Calculated properties

Pd6NiIn5 (space group Immm), (001) surface, 19.4 Å film by HSE06 -> near-Fermi-level density of states (DOS, window half-width ≈ 0.2 eV) 0.359 states/eV per atom